- CaLaNi2Sb2 (#194): r2SCAN average QTAIM atomic volume of Ca 14.4 Å³, average QTAIM atomic volume of La 22.6 Å³, average QTAIM atomic volume of Ni 19.2 Å³, average QTAIM atomic volume of Sb 32.1 Å³
- NaTlCa2Cl8 (#10): r²SCAN+rVV10 average QTAIM atomic volume of Na 9.2 Å³, average QTAIM atomic volume of Tl 17.8 Å³, average QTAIM atomic volume of Ca 13.2 Å³, average QTAIM atomic volume of Cl 33.0 Å³
- Cs2Li2SiTe4 (#2): r²SCAN+rVV10 average QTAIM atomic volume of Cs 41.4 Å³, average QTAIM atomic volume of Li 4.0 Å³, average QTAIM atomic volume of Si 15.8 Å³, average QTAIM atomic volume of Te 53.9 Å³
- Dy2Pd2In (#127): r2SCAN average QTAIM atomic volume of Dy 16.7 Å³, average QTAIM atomic volume of Pd 24.0 Å³, average QTAIM atomic volume of In 27.1 Å³